DFT results

Formula & Space group & Method & Formation energy [eV per atom] \\
\hline
FeLa$_2$MgO$_6$ & R$\bar{3}$, rhombohedral & PBEsol & -2.81 \\
MoMn$_2$ & C2/m, monoclinic & SevenNet-l3i5 (machine-learned potential) & 0.05 \\